Simulation summary

| compound | case | theory | instantaneous restoring force experienced by Mo at time 14.66 fs [eV/Å] | instantaneous restoring force experienced by Mo at time 27.67 fs [eV/Å] | instantaneous restoring force experienced by Mo at time 45.41 fs [eV/Å] | instantaneous restoring force experienced by Mo at time 65.81 fs [eV/Å] | instantaneous restoring force experienced by Mo at time 85.69 fs [eV/Å] | instantaneous restoring force experienced by Mo at time 115.42 fs [eV/Å] |
|---|---|---|---|---|---|---|---|---|
| (100) surface of molybdenum, initially bare, with 5.1 sulfur atoms added per square nanometer | recoil ejection of Mo from the surface, outward normal kick of 7.681 eV, Mo site with 9 Mo-Mo and 2 Mo-S bonds to the surface, 1.06 Å down from the uppermost atom, 0.79 nm² surface cell at 0 K, one trajectory | r²SCAN molecular dynamics | 3.42 | 2.71 | 2.03 | 1.92 | 1.68 | 1.32 |